First-principles data

Within r2SCAN meta-GGA, the Hf-Zr-Al compound Hf2ZrAl (I4/mmm) is found to have a formation energy from the elements of -0.23 eV atom⁻¹.
Within r2SCAN meta-GGA, the (010) surface of Zn23Be2S24 (Cm) is found to have a surface energy of 0.51 J m-2.
KLiBa2Th4CO3F12 (Cmmm) was studied in r2SCAN+rVV10, where its average volume per atom equals 14.9 A^3/atom.
the lithium scandium sulfide LiScS2 (R-3m) was studied in r2SCAN meta-GGA, where its bulk modulus K equals 59 GPa.
Within r2SCAN meta-GGA, the (01-15) surface of yttrium hafnium zirconium nitride YHf2ZrN4 (R-3m) is found to have an electron work function of 2.36 eV.
Within r2SCAN meta-GGA, Sc2O3 (scandia) (C2/m) is found to have a calculated VBM–CBM gap of 4.37 eV. Experiment gives Sc2O3 (bixbyite, Ia-3) a band gap of 6.3 eV.
Within r2SCAN meta-GGA, the (010) surface of GdRu2Si (Cmcm) is found to have a surface energy of 1.71 J m-2.
Within HSE06 hybrid DFT, Bi12IrTa2ReO28 (P1) is found to have a calculated VBM–CBM gap of 1.59 eV.